DFT results

LAK ΔSCF on r2SCAN geometries predicts that a Zn atom (neighbours O at 1.93, 1.99 and 2.09 Å; H at 1.68 Å; nearest metal Ga at 3.09 Å; 1.68 Å from the defect) at interstitial H (charge -1; as H on metal; nearest metals Zn at 1.7 Å, Ga at 1.7 Å, Zn at 2.7 Å, Ga at 3.2 Å and Ga at 3.2 Å) in glassy InGaZnO4 (remark: not checked against measurements; a learned potential made the glass; usually not the lowest form at this charge; without the cell's charged background, about 0.2 eV higher per unit of positive charge) has a Zn 2p core-level shift (CLS) from the mean Zn binding energy in the pristine film of -0.05 eV.

HSE06 ΔSCF on r2SCAN geometries gives substitutional mercury on the zinc site in ZnO (charge 0, atom: Zn with 4 O at 1.97 to 1.99 Å, 5.2 Å from the defect) (remark: such values missed their lab check, which had only other elements) a change in zinc 2p binding energy from its perfect-crystal value of 0.05 eV.

r2SCAN ΔSCF gives a Zn atom (neighbours O at 1.95, 1.97, 2.03 and 2.04 Å; nearest metal Zn at 2.87 Å) in amorphous ternary oxide containing indium and zinc in a mole ratio of 1 to 3 (defect-free quenched configuration #1) (remark: not checked against measurements; a learned potential made the glass) a Zn 2p core-level shift (CLS) from the mean Zn binding energy in the pristine film of 0.17 eV.

r2SCAN ΔSCF gives a Zn atom (neighbours O at 1.97, 2.04, 2.08 and 2.16 Å; nearest metal Ga at 3.15 Å; 3.43 Å from the defect) at interstitial H (charge +1; as a hydroxyl; nearest metals Ga at 2.4 Å, In at 2.7 Å, In at 2.7 Å, Ga at 3.0 Å and Zn at 3.3 Å) in amorphous oxide with a metal composition of In:Ga:Zn = 1:3:2 (remark: not checked against measurements; a learned potential made the glass; without the cell's charged background, about 0.2 eV higher per unit of positive charge) a Zn 2p core-level shift (CLS) from the mean Zn binding energy in the pristine film of 0.51 eV.